Computed values

K2O (I41/amd) / r²SCAN / mass density 1.78 g/cm^3 / energy above the lowest-energy combination of other phases 89 meV/atom / energy of cohesion 2.59 eV/atom [lab value: K2O (Fm-3m): cohesive energy 789 kJ/mol, or 2.7258 eV per atom (atomization enthalpy from thermochemical formation enthalpies); K2O (fluorite, Fm-3m): density 2.33 g/cm³ (X-ray)]
triclinic IrSi3BAs4 (P1) / LDA / mass density 6.40 g/cm^3
orthorhombic CrPdRbF6 (Pnma) / r²SCAN+U / mass density 4.35 g/cm^3 / energy above the lowest-energy combination of other phases -1 meV/atom
tetragonal Ag5CsTeS2 (P4/mmm) / r²SCAN+rVV10 / mass density 6.98 g/cm^3 / energy above the lowest-energy combination of other phases -12 meV/atom / energy of cohesion 3.19 eV/atom / density of states at the Fermi level 0.04 per eV per atom
tetragonal Mn5KO10 (I4/m) / r²SCAN+U / mass density 4.49 g/cm^3 / energy above the lowest-energy combination of other phases -10 meV/atom
orthorhombic Rh3SrSi2 (Imma) / r²SCAN / mass density 7.61 g/cm^3 / energy of cohesion 5.53 eV/atom / density of states at the Fermi level 0.338 per eV per atom
triclinic C2N2SCl4 (P-1) / r²SCAN+D4 / mass density 1.91 g/cm^3 / energy above the lowest-energy combination of other phases 194 meV/atom
orthorhombic K3CsB12H32 (Pmm2) / r²SCAN / mass density 1.39 g/cm^3 / energy above the lowest-energy combination of other phases 58 meV/atom / energy of cohesion 3.43 eV/atom
monoclinic AlTaO4 (aluminum orthotantalate) (P2/c) / GGA-PBE / mass density 7.29 g/cm^3 / energy above the lowest-energy combination of other phases 28 meV/atom / energy of cohesion 6.91 eV/atom [lab value: AlTaO4 (alumotantite, Pbcn): density 7.47 g/cm³]
tetragonal Hg5K2 (P4/mbm) / r²SCAN / mass density 7.33 g/cm^3 / energy above the lowest-energy combination of other phases 95 meV/atom / energy of cohesion 0.76 eV/atom / density of states at the Fermi level 0.48 per eV per atom
rhombohedral Fe2Cs2O3F2 (R32) / r²SCAN / mass density 3.66 g/cm^3 / energy above the lowest-energy combination of other phases 34 meV/atom / energy of cohesion 4.50 eV/atom
CdCrO3(SO4) (P-1) / r²SCAN / mass density 3.28 g/cm^3 / energy of cohesion 4.30 eV/atom
tetragonal PtIr2Mg5 (I4_1/amd) / r²SCAN / mass density 9.17 g/cm^3 / energy above the lowest-energy combination of other phases 28 meV/atom / energy of cohesion 4.04 eV/atom / density of states at the Fermi level 0.25 per eV per atom
orthorhombic Bi3CdMg3Cs (Pmm2) / r²SCAN+rVV10 / mass density 5.93 g/cm^3 / energy of cohesion 2.32 eV/atom
monoclinic Tl2TeSe4 (C2/m) / r²SCAN+rVV10 / mass density 6.94 g/cm^3 / energy of cohesion 2.80 eV/atom
kalsilite-type FeKSiO4 / r²SCAN+U / mass density 2.89 g/cm^3 / energy above the lowest-energy combination of other phases -11 meV/atom